Calculated properties

WMoV9 in Cm by r²SCAN → average DOS within approximately ±0.4 eV of the Fermi level 1.322 states/eV per atom
SnZrSi6C4Ge4 in Amm2 by HSE → average DOS within approximately ±0.4 eV of the Fermi level 0.174 states/eV per atom
Co12Mo2WTi in P-6m2 by GGA-PBEsol → average DOS within approximately ±0.4 eV of the Fermi level 0.952 states/eV per atom
WMoV2S8 in Pmm2, on the lattice of Ta2MoWS8 by HSE06+D3(BJ) → average DOS within approximately ±0.4 eV of the Fermi level 0.284 states/eV per atom
PbSi5Ge6 in P3m1, at 1 GPa by GGA-PBEsol → average DOS within approximately ±0.4 eV of the Fermi level 0.169 states/eV per atom
Sc6TeS4 in C2/m by HISS → average DOS within approximately ±0.4 eV of the Fermi level 0.391 states/eV per atom
Zn2IrSc3 in I4/mmm, +1% biaxial strain in the (001) plane by GGA-PBEsol → average DOS within approximately ±0.4 eV of the Fermi level 0.603 states/eV per atom, strain energy 1.633 meV per atom, average in-plane stress (σxx + σyy)/2 (tensile > 0) 1.607 GPa
Ba2AgGa2O6 in C2/m by LAK → average DOS within approximately ±0.4 eV of the Fermi level 0.190 states/eV per atom